## nickel monosilicide (NiSi) [Pnma], interstitial P diffusion, at the energy minimum P displaces one Si atom and sits on its lattice site
r2SCAN results
remark: not checked against measurements; the lowest interstitial has a host atom off its site, which may take a high barrier to reach; in the undisturbed crystal it would dissolve less, bind to vacancies much more strongly and perhaps move faster; reaching this path from the most stable site may cost more
classical migration barrier in the [010] direction (no zero-point correction): 1.63 eV
ZPE-corrected diffusion barrier along [010]: 1.62 eV